Computed values

According to DFT (PBEsol), the neutral hydrogen interstitial (H_i) in tetragonal HfPdCu [P4/nmm, no. 129] (24-atom supercell, referenced to the pure elements) has a formation energy of 0.09 eV.
According to DFT (PBEsol), a neutral boron vacancy (VB) in hexagonal ScRh3B2 [P6/mmm, no. 191] (36-atom supercell, referenced to the pure elements) has a formation energy of 0.71 eV.
At the hybrid DFT (HSE06) level, a neutral Pt vacancy (site 2 of 2) in WPt3 [Pmmn] (32-atom cell, W-rich) (remark: doubtful: it includes the strain energy of another functional's geometry) shows a formation energy of 1.75 eV.
At the BEEF-vdW level, neutral antisite iron on the chlorine sublattice (FeCl) (1-fold site) in orthorhombic FeCl4 [Cmmm, no. 65] (30-site supercell, μ_Cl at the Cl-rich limit) (remark: doubtful: it includes the strain energy of another functional's geometry) shows a formation energy of 1.95 eV.
At the SCAN+rVV10 level, a neutral Al vacancy (3-fold site) in LuAl3C3 [P63/mmc] (56-atom cell, from the pure elements) (remark: doubtful: it includes the strain energy of another functional's geometry) shows a formation energy of 5.41 eV.
At the hybrid DFT (HSE06) level, the neutral boron interstitial (B_i) in rhombohedral Ta3W2Mo3 [R-3m, no. 166] (32-atom supercell, referenced to the pure elements) (remark: doubtful: it includes the strain energy of another functional's geometry) shows a formation energy of 0.91 eV.
According to vdW-DF2, a neutral Al vacancy (4-fold site) in Ga3AlN2P2 [P1] (32-atom cell, from the pure elements) has a formation energy of 3.00 eV.
According to PET-OMat-S (machine-learned potential), neutral antisite indium on the aluminum sublattice (InAl) (next to 3 As and 1 P) in monoclinic In3AlP3As [Cm, no. 8] (32-atom supercell, referenced to the pure elements) has a formation energy of 0.71 eV.